Computed values

With PBEsol, we obtain for Pt₃Ni₂Au (space group P4/mmm, No. 123) (pressure: 7.5 GPa) a net magnetic moment μ of 0.35 μB/atom. With PBEsol, we obtain for ordered W₀.₇₅Mo₀.₂₅C (space group P6̄m2, No. 187) an E_form of -0.24 eV/atom.